Simulation summary

With r2SCAN+rVV10, we obtain for SrCaS2O8 in P-3m1 a harmonic mean of the directional hole effective masses of 2.736 m_0.